Computed values

## spinel Dy2CdS4, (100)-oriented surface, terminated by half a layer of Cd over Dy2S4, from the bulk band edges
HSE06 results
remark: 4f levels left out
E_vac − E_CBM: 4.39 eV

## MgSi2B12 (space group Pnma), (100)-oriented surface, terminated by Mg over 2 Si, from the bulk band edges
r2SCAN results
E_vac − E_CBM: 3.15 eV

## ScNbIr2Sb2 (space group Pmn2_1), (100)-oriented surface, terminated by ScNbIr2Sb2 over ScNbIr2Sb2, from the bulk band edges
r2SCAN results
E_vac − E_CBM: 3.56 eV

## Ca2NiN2 (space group I4/mmm), (110)-oriented surface, terminated by Ca2NiN2 over Ca2NiN2, from the bulk band edges
r2SCAN results
E_vac − E_CBM: 2.93 eV

## CuCoF4 (space group Cmmm), (110)-oriented surface, terminated by F over Co, from the bulk band edges
r2SCAN+U results
E_vac − E_CBM: 6.46 eV

## PbTe2 (space group Pa-3), (100)-oriented surface, terminated by Te over Pb, from the bulk band edges
r2SCAN+rVV10 results
E_vac − E_CBM: 3.85 eV

## BaGeS3 (space group P2_1/c), (001)-oriented surface, terminated by BaS over S, from the bulk band edges
r2SCAN+rVV10 results
E_vac − E_CBM: 2.44 eV

## Ba2CuF6 (space group Cmce), (001)-oriented surface, terminated by half a layer of F over F, from the bulk band edges
r2SCAN results
E_vac − E_CBM: 4.48 eV

## rhombohedral chromium(III) sulfide, (0001)-oriented surface, terminated by half a layer of Cr over 3 S, from the bulk band edges
HSE06 results
E_vac − E_CBM: 3.86 eV

## CuBe2GaS4 (space group I-42m), (110)-oriented surface, terminated by Be2S2 over CuGaS2, from the bulk band edges
HSE06 results
E_vac − E_CBM: 3.09 eV

## magnesium perchlorate (space group P2_1/c), (011)-oriented surface, terminated by O over half a layer of O, Cl and 2 O, from the bulk band edges
r2SCAN results
E_vac − E_CBM: 3.10 eV

## C6H4CuN5 (space group P-1), (122)-oriented surface, terminated by CuN over N, from the bulk band edges
r2SCAN+rVV10 results
E_vac − E_CBM: 2.78 eV